DFT results

Formula & Symmetry & System & Functional & Enthalpy of formation [eV atom⁻¹] \\
\hline
Bi16Ti15SnO56 & P-1 & - & r²SCAN & -2.35 \\
Ni2TiO4 & P4322 & - & r²SCAN & -2.03 \\
ScW12Mo11O48 & Cmmm & - & r²SCAN+U & -2.18 \\
barium niobium oxide (Ba$_{13}$Nb$_{14}$O$_{42}$) & P$\bar{1}$, #2 & - & r²SCAN & -3.12 \\
lanthanum iridium oxide (La$_{2}$Ir$_{2}$O$_{7}$) & Fd$\bar{3}$m, #227 & - & GGA-PBEsol & -2.07 \\
Al$_{4}$SiO$_{8}$ & C2/m, #12 & - & r²SCAN & -3.19 \\
Al$_{6}$C$_{3}$N$_{2}$ & R$\bar{3}$m, #166 & - & HSE & -0.61 \\
barium tin oxide (Ba$_{2}$Sn$_{3}$O$_{8}$) & C2/m, #12 & - & r²SCAN & -2.28 \\
Au$_{2}$O(SeO$_{3}$)$_{2}$ & Pcca, #54 & without spin polarization & r²SCAN+rVV10 & -0.45 \\
silicon monotelluride (SiTe) & Fmmm, #69 & - & r²SCAN+D4 & 0.04 \\
Bi$_{16}$Ge$_{16}$RuTe$_{47}$ & P1, #1 & - & r²SCAN+rVV10 & -0.15 \\
1T-germanium ditelluride & - & - & r²SCAN+rVV10 & 0.08 \\